First-principles data

We ran rev-vdW-DF2 on Mo(N(CH3)2)4 adsorbed on Si-terminated tetragonal MoSi2(112) precovered with 4.8 I per nm² (1.65 nm² cell) (remark: includes a transfer of charge that depends on the cell, and is probably overstated) and found that its longest Mo-N bond length within the adsorbate is 1.95 Å and its C-N bond length within the adsorbate is 1.46 Å.